Pd8Si2S (space group C2/m), (110) surface, 7.6 Å thick film | hybrid DFT (HSE06) (remark: doubtful: it includes the strain energy of another functional's geometry) | surface formation energy: 1.12 J/m²
MoCo2 (space group Cmcm) | SevenNet-l3i5 (machine-learned potential) | E_f: -0.01 eV per atom
Sc3InN2 (space group P63/mmc), arsenic on the nitrogen site, on 1 of 12 sublattice sites | DFT-PBEsol | substitutional energy: 3.34 eV
Mg3Y3CuGe2 (space group P-62m) | DFT-PBEsol | E_f: -0.62 eV per atom
KH8N3 (space group C2221), oxygen on the nitrogen site (3-fold site), on 1 of 18 sublattice sites | hybrid DFT (HSE06) | computed max. energy gap near EF: 3.122 eV | computed E_gap (HOMO-LUMO): 0.000 eV
Mg2Zn3Al2 (space group C2/m), (100) surface, 9.1 Å thick film | hybrid DFT (HSE06) | WF: 3.87 eV
zirconium(IV) selenide (ZrSe2) (space group P63/mmc), phosphorus on the selenium site (site 2 of 2), on 1 of 24 sublattice sites | rVV10 | density of electronic states g(E) within roughly 0.4 eV on either side of the Fermi level: 0.375 states/eV per atom
CoAsP (space group P21/c) | DFT (r2SCAN) (remark: doubtful: two programs disagree under PBEsol) | RI at 589 nm: 5.091 | k (589 nm): 1.518
Ni3CuAl4 (space group Im-3m), neutral interstitial oxygen, 32 atoms per supercell, pure elements as reference | DFT (LDA) (remark: doubtful: it includes the strain energy of another functional's geometry) | E_form: -1.60 eV
CaMgLaAg (space group P4mm), (110) surface, 10.6 Å thick film | DFT-PBEsol | density of electronic states g(E) within roughly 0.2 eV on either side of the Fermi level: 0.915 states/eV per atom
MoAl2 (space group Cmcm), (001) surface, 7.3 Å thick film | DFT (LDA) | WF: 4.54 eV
CuGaOS (space group P21/c) | PET-OMat-S (machine-learned potential) | volume per atom: 17.4 A^3/atom
CrFeCoGa (space group F-43m) | MACE-MPA-0 (machine-learned potential) | bulk modulus: 171 GPa
Co2NiAl4 (space group R3m), (11-20) surface, 4.1 Å thick film | DFT (r2SCAN) | WF: 4.34 eV
LaFeSi3 (space group I4mm), (100) surface, 6.2 Å film | hybrid DFT (HSE06) | density of electronic states g(E) within roughly 0.2 eV on either side of the Fermi level: 0.409 states/eV per atom
NaRhF6 (space group Fm-3m), (001) surface, 12.5 Å thick film | DFT-PBEsol | surface formation energy: 0.08 J/m²
Pt2Cu (space group Pnma), (001) surface, 16.2 Å thick film | hybrid DFT (HSE06) | WF: 5.07 eV
Au12AgZn3 (space group P4/mmm), neutral Ag interstitial, 32-atom cell | hybrid DFT (HSE06) | density of electronic states g(E) within roughly 0.4 eV on either side of the Fermi level: 0.217 states/eV per atom
HfPt3Se8, 2D sheet | DFT-PBEsol | conduction band minimum below the vacuum level: 4.61 eV
Ba2SrGaO (space group P4/mmm) | DFT (r2SCAN) | volume per atom: 30.4 A^3/atom
Ba2Zn3In2 (space group C2/m), neutral zinc interstitial, 28 atoms per supercell, pure elements as reference | hybrid DFT (HSE06) (remark: doubtful: it includes the strain energy of another functional's geometry) | E_form: 0.18 eV
Ga6AsP4Sb (space group P1) | SOGGA (remark: doubtful: it includes the strain energy of another functional's geometry) | E_f: -0.16 eV per atom
TiCuAl5 (space group R3m), vanadium on the titanium site, on 1 of 4 sublattice sites | r²SCAN-L | density of electronic states g(E) within roughly 0.4 eV on either side of the Fermi level: 0.580 states/eV per atom
Ca4IrPt (space group C2/c), (001) surface, 5.2 Å film | DFT (r2SCAN) | WF: 2.44 eV
Ba2Hf2ZrO8 (space group C2/m) | DFT (r2SCAN) | density ρ: 6.619 g cm⁻³ | avg. NN distance rNN: 2.148 Å | a-axis length: 12.55 Å | unit-cell parameter b: 6.533 Å | lattice parameter c: 5.556 Å | β (conventional cell): 110.4 degrees
VRh (space group P4/mmm) | SG4 | density of electronic states g(E) within roughly 0.4 eV on either side of the Fermi level: 1.088 states/eV per atom
Sc2Ni3Si (space group P63/mmc) | DFT-PBEsol | bulk modulus: 158 GPa
Y5Ag (space group P4/mmm), zirconium on the yttrium site (site 1 of 3), on 1 of 20 sublattice sites | MS-PBEl | density of electronic states g(E) within roughly 0.4 eV on either side of the Fermi level: 1.409 states/eV per atom
ReSSe (space group I-4m2), neutral antisite sulfur on the selenium sublattice, 24 atoms per supercell, pure elements as reference | hybrid DFT (HSE06) (remark: doubtful: it includes the strain energy of another functional's geometry) | E_form: 0.10 eV
CuAg3Hg2Sn2Te8 (space group C2) | WC (remark: doubtful: it includes the strain energy of another functional's geometry) | E_f: -0.04 eV per atom
Ba2HfZrO6 (space group Fm-3m), strontium on the barium site, on 1 of 8 sublattice sites | PBE0@PBE | computed max. energy gap near EF: 5.899 eV | computed E_gap (HOMO-LUMO): 5.899 eV
VGaO3 (space group Cmcm), (010) surface, 18.1 Å thick film | hybrid DFT (HSE06) (remark: not the ground state; doubtful: the cells may be in different spin or electronic states, so their differences needn't come from the stated change) | ionization potential (IP): 5.28 eV